Computed values

[PBE] In3ScO6 (R3, No. 146): lowest q = 0 optical phonon frequency ν_opt (minus sign if imaginary) = 125.8 1/cm, average high-frequency dielectric constant = 4.877, orientationally averaged refractive index in the long-wavelength limit = 2.208, optical birefringence (extraordinary minus ordinary) = -0.067